DFT results

crystal	observed	method	remark	result
orthorhombic Bi2S3(100) contacted by α-Al(110)	-	r2SCAN+rVV10 with HSE06 band edges	this method failed a lab check: a barrier's change between two metals on one substrate	electron barrier -0.324 eV; hole barrier 1.95 eV
hexagonal LiO(10-10) contacted by tetragonal TiAlN2(110) [rock salt (100)]	-	r2SCAN+rVV10 with HSE06 band edges	this method failed a lab check: a barrier's change between two metals on one substrate	electron barrier 2.52 eV; hole barrier 1.84 eV
cubic ZnSe(110) contacted by MAX-phase Zr2InN(0001)	-	r2SCAN+rVV10 with HSE06 band edges	this method failed a lab check: a barrier's change between two metals on one substrate	electron barrier 0.138 eV; hole barrier 2.20 eV
monolayer PtS2 on Tl(10-10)	-	r2SCAN+rVV10 with HSE06 band edges	this method failed a lab check: a barrier's change between two contacts, against spectra	electron barrier 0.696 eV; hole barrier 1.95 eV
P-3m1 Ag2F(10-10) on I-4 ZnAl2Se4(100)	-	r2SCAN+rVV10 with HSE06 band edges	this method failed a lab check: a barrier's change between two metals on one substrate	electron barrier 0.947 eV; hole barrier 2.28 eV
orthorhombic Sb2Se3(100) contacted by cubic ScAs(100)	-	r2SCAN+rVV10 with HSE06 band edges	this method failed a lab check: a barrier's change between two metals on one substrate	electron barrier 0.234 eV; hole barrier 1.11 eV
trigonal PtS2(0001) contacted by cubic Ni3Ge(100)	-	r2SCAN+rVV10 with HSE06 band edges	this method failed a lab check: a barrier's change between two metals on one substrate	electron barrier 0.605 eV; hole barrier 0.595 eV
monoclinic SrGeO3(10-1) contacted by α-W(100)	-	r2SCAN+rVV10 with HSE06 band edges	this method failed a lab check: a barrier's change between two metals on one substrate	electron barrier 0.701 eV; hole barrier 4.57 eV
Pm-3m ThRh3(100) on Pm-3m TlCl(110)	-	r2SCAN+rVV10 with HSE06 band edges	this method failed a lab check: a barrier's change between two metals on one substrate	electron barrier 0.486 eV; hole barrier 1.78 eV
Pb on ZnSe(110)	Pb on ZnSe: Schottky barrier for electrons = 1.16 eV (300 K, n-type)	r2SCAN with HSE06 band edges	this method failed a lab check: a barrier's change between two contacts on one III–V crystal; this method failed a lab check: a barrier's change between two nitrides or other such compounds on Si or Ge	electron barrier 0.902 eV; hole barrier 1.39 eV
tetragonal CuAlSe2(110) contacted by hexagonal Zr(10-10), coincidence cell 4	-	r2SCAN+rVV10 with HSE06 band edges	this method failed a lab check: a barrier's change between two metals on one substrate	electron barrier 0.744 eV; hole barrier 1.57 eV
tetragonal ZnGeAs2(101) contacted by delafossite PtCoO2(01-12)	-	r2SCAN+rVV10 with HSE06 band edges	this method failed a lab check: a barrier's change between two metals on one substrate	electron barrier 0.721 eV; hole barrier 0.300 eV
P63/mmc Zn(0001) on Fm-3m Na2S(111), fit 3	-	r2SCAN+rVV10 with HSE06 band edges	this method failed a lab check: a barrier's change between two metals on one substrate	electron barrier 0.944 eV; hole barrier 2.64 eV
Fm-3m Cu(110) on Fm-3m SrO(100), fit 2	-	r2SCAN+rVV10 with HSE06 band edges	this method failed a lab check: a barrier's change between two metals on one substrate	electron barrier 1.45 eV; hole barrier 3.32 eV
corundum-structured In2O3(0001)/Rh(111) interface	-	r2SCAN+rVV10 with HSE06 band edges	-	electron barrier 0.195 eV
Y3Ge5 on Ga2AsSb(001)	-	r2SCAN with HSE06 band edges	this method failed a lab check: a barrier's change between two contacts on one III–V crystal; this method failed a lab check: a barrier's change between two nitrides or other such compounds on Si or Ge	electron barrier -0.0555 eV; hole barrier 0.467 eV
P42/mnm CoGa3(001) on F-43m CdSe(100)	-	r2SCAN+rVV10 with HSE06 band edges	this method failed a lab check: a barrier's change between two metals on one substrate	electron barrier 0.504 eV; hole barrier 0.887 eV
tetragonal Tb2O2Te(101) contacted by cubic TiN(100), coincidence cell 2	-	r2SCAN+rVV10 with HSE06 band edges	this method failed a lab check: a barrier's change between two metals on one substrate; 4f levels left out	electron barrier 0.613 eV; hole barrier 1.15 eV
orthorhombic CaBr2(110) contacted by tetragonal MnGa(101)	-	r2SCAN+rVV10 with HSE06 band edges	this method failed a lab check: a barrier's change between two metals on one substrate	electron barrier 2.61 eV; hole barrier 3.28 eV
single-layer WSSe (S side down)/Ag(111) interface	-	r2SCAN+rVV10 with HSE06 band edges	this method failed a lab check: a barrier's change between two contacts, against spectra	electron barrier 0.336 eV; hole barrier 1.59 eV
orthorhombic GeS(100) contacted by hexagonal Tb(10-11)	-	r2SCAN+rVV10 with HSE06 band edges	this method failed a lab check: a barrier's change between two metals on one substrate; 4f levels left out	electron barrier 0.567 eV; hole barrier 1.12 eV
orthorhombic Ca2SnO4(111) contacted by CrB-type NiB(010)	-	r2SCAN+rVV10 with HSE06 band edges	this method failed a lab check: a barrier's change between two metals on one substrate	electron barrier 1.56 eV; hole barrier 2.92 eV
tetragonal BaHfN2(001) contacted by α-Al(100), coincidence cell 2	-	r2SCAN+rVV10 with HSE06 band edges	this method failed a lab check: a barrier's change between two metals on one substrate	electron barrier 1.80 eV; hole barrier 0.344 eV
tetragonal Cu2CdSiTe4(110) contacted by tetragonal Mo5Si3(110)	-	r2SCAN+rVV10 with HSE06 band edges	this method failed a lab check: a barrier's change between two metals on one substrate	electron barrier 0.690 eV; hole barrier 0.450 eV